Simulation summary

B_Ga–Sc_Ga in α-GaN (charge 0, atom: N with 1 B at 1.61 Å, 2 Ga at 1.98 Å and 1 Sc at 2.10 Å, 1.6 Å from the defect) was studied in HSE06 ΔSCF on r2SCAN geometries (remark: such values missed their lab check), where its N 1s XPS chemical shift relative to the defect-free host equals -0.25 eV.
Within LC-ωPBE-D3(BJ)/SMD//B3LYP-D4, HF-induced splitting of In(OH)F(H2O)-NHIn(OH)2(H2O) (InN model cluster) at its In–N bond under aqueous conditions (3 additional explicit water molecules, 1 M etchant, pathway in which the metal first binds the incoming group) (remark: this method missed its lab check; the change with temperature is unreliable; the metal has fewer neighbors than in many solids, so may react far more easily than its film; the metal may hold too few waters; ωB97M-V's barriers on metals are below measured ones; forms with a further bridge, which can be much lower, were left out) is found to have a common logarithm of the transition-state theory (TST) rate per bond per second in 1 molar etchant at 80 °C of 2.5.
Within DFT-HSE06, a near-interface V_Si at SiO2/4H-SiC(11-20) (in 4H-SiC, 3.8 Å from interface 1, site coordinated by 4 C) (remark: one site in one model; this method missed its lab check) is found to have an isotropic part of the C-13 hyperfine tensor on the atom with the most spin, charge state -2 of 64.7 MHz.
Within HSE06 on r2SCAN geometries, a Zn atom (bonded to 4 O; 3.32 Å from the defect) at an O vacancy (charge +2; the missing O was bonded to 4 Zn; nearest metals Zn at 1.9 Å, Zn at 2.2 Å, Zn at 2.5 Å, Zn at 2.5 Å and Zn at 3.3 Å) in amorphous indium zinc oxide with an atomic In:Zn ratio of 1:5 (remark: such values missed their lab check; a learned potential made the glass) is found to have a ⁶⁷Zn quadrupole coupling constant (C_Q) of -7.8 MHz.
the gas-phase dissociative electron attachment e⁻ + YCl2(NEt2) → YCl(NEt2) + Cl⁻ was studied in ωB97M-V//ωB97X-D3(BJ) (remark: not checked against measurements), where its thermochemical threshold Eth(0 K) equals 1.87 eV.
Within ωB97M-V/SMD//B3LYP-D4, the silicon nitride wet-etch step in which aqueous HF with HCl breaks the Si-N bond of the model cluster Si(OH)F2-NHSiH3 (1 M pre-complexed etchant, +3 explicit H2O, associative route) (remark: this method missed its lab check; no saddle was found, so a constrained structure stands in for it) is found to have an electronic energy of the second transition state (Si–N bond breaking) with respect to the isolated reactants of -70.5 kJ/mol.
An O atom (bonded to 3 Zn at 1.83 to 1.95 Å) in amorphous mixed oxide of indium, gallium and zinc in the atomic proportions 1:3:6 (sample 8, generated by quenching, no defect introduced) was studied in DFT-r2SCAN (remark: such values missed their lab check; a learned potential made the glass), where its oxygen-17 quadrupolar coupling C_Q equals 5.22 MHz and its η (EFG) equals 0.28.
Within DFT-r2SCAN, Cd_Zr in zircon (ZrSiO4) (remark: this charge state isn't settled) is found to have a QTAIM charge of the Cd atom with the defect in the +1 charge state of 1.46 e.
Within RPBE//rev-vdW-DF2, the reaction CoCp(CO)2* → CoCp(CO)* + CO* on Si-terminated CoSi2(111) precovered with 3.4 (Cp) per nm² (in-plane cell area 1.49 nm²) (remark: the barrier may be far too high, as the path may not begin at the reactant's lowest pose; the layer rearranges into a higher form than its reference, and a lower one may exist; the search may have missed a lower arrangement of the layer) is found to have an ETS relative to the gas-phase reactant of 3.01 eV.
Within TASK, interstitial O near the interfaces of Hf0.5Zr0.5O2 over SiO2 on Si(001) (2.6 Å into the amorphous SiO2 from interface 4, the lower (001) face of Si against SiO2, bonded to 1 O + 1 Si at charge 0) (remark: one site in one model; shallow levels aren't counted) is found to have a thermodynamically stable charge state across the entire band gap of Si of 0.00 e.
Within HSE06 on r2SCAN geometries, an O atom (bonded to 2 Ga and 2 Zn; 3.01 Å from the defect) at an O vacancy (charge +2; the missing O was bonded to 1 In, 1 Ga and 1 Zn; nearest metals Ga at 2.0 Å, Zn at 2.3 Å, In at 2.8 Å, Ga at 3.1 Å and Zn at 3.1 Å) in amorphous mixed oxide of indium, gallium and zinc in the atomic proportions 1:4:1 (remark: such values missed their lab check; a learned potential made the glass; includes a lasting rearrangement of the glass) is found to have an oxygen-17 quadrupolar coupling C_Q of 4.52 MHz.
a short-circuited NiAl(001)/Zn0.67Mg0.33O(0001)/NiAl(001) capacitor with a wurtzite film and Al-terminated electrodes (film 8 cation planes thick, ordered alloy with zigzag chains of the rarer cation, CsCl-type NiAl electrodes strained to fit it, single polarization domain) was studied in LDA on r2SCAN+rVV10 geometries (remark: the same calculation in HSE06 missed its lab check; an interface reacted; sensitive to the k-mesh; carriers spilled into the film in r2SCAN+rVV10, so barriers and fields reflect a pinned band edge, not the interface), where its n-type SBH (polarization away from the interface) equals -0.61 eV, its electron Schottky barrier height with polarization pointing toward the interface equals -0.31 eV, its depth of the valence-band maximum below the electrode Fermi level (P away from the interface) equals 2.26 eV and its p-type Schottky barrier with polarisation pointing towards the interface equals 1.96 eV.
Within r2SCAN+rVV10 on r2SCAN geometries, cleavage through a sheet of Ag on Rh sites in the (111) plane of Rh [Fm-3m] (4.0 Ag per nm² or 1 per 4 primitive cells of the plane, neutral cell, cut between atomic planes 2.19 Å apart) (remark: not checked against measurements; r2SCAN probably overstates the clean faces' magnetism) is found to have a change in rigid work of separation per Ag atom relative to the pure crystal of -0.87 eV, a maximum traction under rigid separation (estimated at the r2SCAN peak-traction opening) of 32.6 GPa and a relative change in maximum cleavage stress with respect to the pristine crystal, estimated at the separation where the r²SCAN traction peaks of -12.1 %.
A free-standing 1.36 nm diameter [110] nanowire of ScAl [Pm-3m] (36 atoms per repeat, as Al18Sc18) was studied in DFT-r2SCAN (remark: magnetic here, unlike the bulk, perhaps spuriously; functionals differ widely on its moments), where its max. site magnetic moment equals 0.54 Bohr magnetons, its minimum local magnetic moment (negative if antiparallel to the largest) equals -0.54 Bohr magnetons and its net total of the atom-resolved magnetic moments (36-atom cell) equals 0.36 Bohr magnetons.
A Zn atom (bonded to 4 O; 3.79 Å from the defect) at an O vacancy holding two H (charge +2; as one H on metal and a hydroxyl; the missing O was bonded to 2 In, 1 Ga and 1 Zn; nearest metals Zn at 2.0 Å, In at 2.2 Å, In at 2.3 Å, Ga at 2.5 Å and In at 3.4 Å) in amorphous mixed oxide of indium, gallium and zinc in the atomic proportions 1:2:1 was studied in DFT-r2SCAN (remark: such values missed their lab check; a learned potential made the glass), where its ⁶⁷Zn quadrupole coupling constant (C_Q) equals 40.6 MHz and its η (EFG) equals 0.63.
Within r2SCAN ΔSCF on r2SCAN+rVV10 geometries, a surface Zr atom (bonded to 6 O, and to N of the adsorbate; 1.1 Å below the adsorbate-free surface's top heavy atom) beside intact adsorbed HNMe2 on clean m-ZrO2(-111) (adsorbate coverage of 0.75 per nm²) (remark: its lab check passed, but had no case like this; less sure for a transition metal in a compound) is found to have a binding energy offset of the zirconium 3d5/2 photoemission peak from the substrate's own peak of 0.11 eV, a Zr 3d5/2 XPS shift due to initial-state effects, measured from the substrate's own peak of 0.09 eV and a Zr 3d5/2 final-state shift vs. the substrate line of 0.02 eV.